Computed values

[r²SCAN+rVV10] surface of amorphous InGaZnO4, initially clean, on which O atoms at an areal density of 6.0 nm⁻² have each been replaced with 2 Br, lateral cell area of 1.16 nm² (remark: a rebuilt layer, which a real surface needn't reach; one patch of a glass that a learned potential made): initial mean Bader charge of surface Zn later bonded to 1 added Br = 1.30 e, final-state mean Bader charge of surface zinc bonded to 1 added Br = 1.28 e, starting mean length of the surviving Zn–O back bonds at surface Zn to which 1 added Br will be bonded = 1.905 Å, mean bond distance from surface Zn carrying 1 added Br to its back-bonded O neighbours, intact bonds, after modification = 1.967 Å
[harmonic transition-state theory on rev-vdW-DF2] the reaction SiCl2OCH(CH3)2* → CH3CH(CH3)O* + SiCl2* on Si-terminated C54-TiSi2(111) (remark: this method missed its lab check on barriers): log10 of the forward rate constant in s⁻¹ at 200 °C = 6.1, log10 of the forward rate constant in s⁻¹ at 300 °C = 7.4, log10 of the forward rate constant in s⁻¹ at 400 °C = 8.2, log10 of the site-normalized backward rate constant in s⁻¹ at unit coverages, 300 °C = 10.4
[transition-state theory on rev-vdW-DF2//r²SCAN+rVV10] bare molybdenum(110), MoCl5 adsorbed on a full inhibitor layer of acetone (bound by acetone → C3H5O* + ½ H2; 4.6 per nm²), in-plane cell area 1.54 nm², pressure of the gas 10 Pa (remark: not checked against measurements; each molecule is taken to wait as the bound ion; the adsorbed precursor is ionized, so this holds only at about one per cell; with estimated vibrations): log10 of the equilibrium site occupancy (fraction of sites) by the intact molecule at 400 °C, neglecting reactions = -3.0
[r²SCAN ΔSCF on r²SCAN+rVV10 geometries] Ru(0001)-(2×2) with 0.25 ML of O in hcp sites, surface Ru atom (bonded to 9 Ru, and to O and C of the adsorbate; 1.2 Å below the adsorbate-free surface's top heavy atom; one of 2 alike) beside the adsorbed product of the step Ru(dmbd)(CO)3 → C9H9O3Ru* + H* (Ru(dmbd)(CO)3 dissociates at a C-H bond of one of the diene's methyls; dmbd = 2,3-dimethylbutadiene), adsorbate coverage of 0.99 per nm² (remark: its lab check passed, but had no case like this; the product may have lower forms): E_B(Ru 3d5/2) (E_F = 0, calibrated to one experimental line) = 279.85 eV, ΔBE(Ru 3d5/2) vs. the substrate peak = -0.15 eV, initial-state Ru 3d5/2 chemical shift referenced to the substrate signal = -0.13 eV, Ru 3d5/2 final-state shift vs. the substrate line = -0.02 eV
[r²SCAN+rVV10] bare hexagonal La2O3(0001), reaction Hf(NMe2)4 → Hf(NMe2)3* + NMe2* (dissociative adsorption), 1.20 nm² slab cell (remark: this method missed its lab check on barriers; the saddle may be that of another motion): activation barrier relative to the adsorbed state = 1.03 eV, TS energy vs. separated reactants = -1.63 eV, activation energy for the back reaction = 0.02 eV, overall activation energy, largest rise from any state to a later one = 1.03 eV
[r²SCAN ΔSCF on r²SCAN+rVV10 geometries] α-quartz SiO2(0001) with 9.7 geminal silanols per nm², C atom (in C12H31N4W; bonded to 3 H and N; C-N 1.47 Å; one of 2 alike) of reacted W(NtBu)2(NMe2)2 (turned into C12H31N4W (with H from the slab, on O)), coverage 0.70 per nm² (remark: not checked against measurements; other products may be lower): core-level C 1s binding-energy shift (relative to C bonded to 3 H and N in gaseous W(NtBu)2(NMe2)2) = 0.29 eV, initial-state part of the C 1s shift (relative to C bonded to 3 H and N in gaseous W(NtBu)2(NMe2)2) = 0.84 eV, final-state (screening) part of the C 1s shift (relative to C bonded to 3 H and N in gaseous W(NtBu)2(NMe2)2) = -0.55 eV
[optB88-vdW//rev-vdW-DF2] the reaction SiI2CH2CHCH2* → CH2CHCH2* + SiI2* on Si-terminated CoSi2(111) (remark: not checked against measurements): energy of reaction with all species adsorbed separately = 0.17 eV
[ωB97X-D3(BJ)] gas-phase reaction RuO4 + Si(NH2)(OSiH3)3 → RuO3(NHSi(OSiH3)3)(OH), second reactant: a molecular model of an amino group on oxide; surface modeled: silicon oxynitride (remark: a species has a lower, rearranged form): H···N distance for the cleaved bond in the product = 3.97 Å, residual H···N Mayer bond order in the product after cleavage of that bond = 0.00, length of the newly formed Ru–N bond in the product = 1.91 Å, product Mayer bond order for the newly created Ru–N bond = 0.98, length of the newly formed H–O bond in the product = 0.97 Å, product Mayer bond order for the newly created H–O bond = 0.94
[r²SCAN+rVV10] O vacancy near the interface of amorphous HfO2 on one-layer WS2, a-HfO2 side, 5.2 Å from interface 1, site with 4 Hf nearest neighbors (remark: one site in one model; shallow levels aren't counted; includes a wider rearrangement of the stack; a lower structure may be missing): lowest-energy charge state throughout the monolayer WS2 gap = 2 e
[B2GP-PLYP-D3(BJ)//ωB97X-D3(BJ)] gas-phase dissociative ionization e⁻ + APTES → CH3CH2OSi(OCH2CH3)CH2CH2CH2NH2 + OEt⁺ (rearranged) + 2 e⁻, parent molecule: (3-aminopropyl)triethoxysilane (remark: not checked against measurements): thermochemical threshold at 0 K = 11.46 eV
[r²SCAN+rVV10] (0001) surface of β-Si3N4 with 6.0 OH and 6.0 NH groups per square nanometre, reaction O-H* + Hf(OiPr)4 → O-Hf(OiPr)3* + iPrOH (Hf(OiPr)4 = tetraisopropoxohafnium), lateral cell area: 1.50 nm² (remark: the slab has a lower form): d(Hf–O) of the new bond in the product = 1.96 Å
[PBEsol on HSE06 geometries] rutile SnO2 (P42/mnm), Mg on Sn's site, charge -1, spin 1/2, about Cs symmetry, nucleus: Sn with 6 O at 2.02 to 2.09 Å, 4.78 Å from the atom with the most spin, mean of 2 alike (remark: the isotropic part lacks core polarization): Fermi contact term of the ¹¹⁹Sn hyperfine interaction = 37.1 MHz, anisotropic ¹¹⁹Sn hyperfine coupling constant b (A∥ = a + 2b) = -0.33 MHz
[HISS] germanium-I, Ni substitutional (NiGe), spin magnetic moments of 2 and 1 μB in charge states 0 and -1, respectively (remark: the spin is unsure; such values missed their lab check): vertical emission energy for radiative electron capture at charge state 0 = 0.82 eV, optical ionization energy (vertical) for hole detrapping from charge 0 = 0.24 eV
[LAK on r²SCAN geometries] amorphous InGaZnO_x (In/Ga/Zn molar ratio 4/1/1), O atom (bonded to 3 In and 1 Zn; 2.54 Å from the defect) at an O vacancy (charge 0; the missing O was bonded to 4 In; nearest metals In at 1.6 Å, In at 2.0 Å, In at 2.2 Å, In at 2.6 Å and Ga at 3.7 Å) (remark: such values missed their lab check; a learned potential made the glass; it may ionize in a larger cell): oxygen-17 quadrupolar coupling C_Q = -1.88 MHz
[HSE06-D3//r²SCAN+rVV10] AsH3 on Cl-terminated Si0.5Ge0.5(100)-(2×1), with one Cl per dimer atom, coverage 0.82 × 10¹⁴ cm⁻², molecular state (remark: not checked against measurements; one random arrangement of the alloy): adsorption energy (negative if bound) = -0.20 eV
[HSE06 on r²SCAN geometries] amorphous InGaZnO_x (In/Ga/Zn molar ratio 1/3/2), Zn atom (bonded to 5 O; 2.50 Å from the defect) at an O vacancy (charge +2; the missing O was bonded to 1 In, 1 Ga and 2 Zn; nearest metals In at 2.4 Å, Zn at 2.5 Å, Zn at 2.8 Å, Ga at 3.0 Å and Ga at 3.3 Å) (remark: such values missed their lab check; a learned potential made the glass): ⁶⁷Zn quadrupole coupling C_Q (eQV_zz/h) = 23.2 MHz